rev-vdW-DF2 gives ordered W₀.₅Mo₀.₅Te₂ (space group P6̄m2) a unit-cell edge length a of 3.535 Å and a cell length c of 14.09 Å.